Simulation summary

## CdI2, sheet
DFT-PBE results
calculated E_g^dir: 2.638 eV

## rhombohedral aluminum carbide, +3.6% isotropic strain within the (11-20) plane
DFT (r2SCAN) results
calculated E_g^dir: 2.021 eV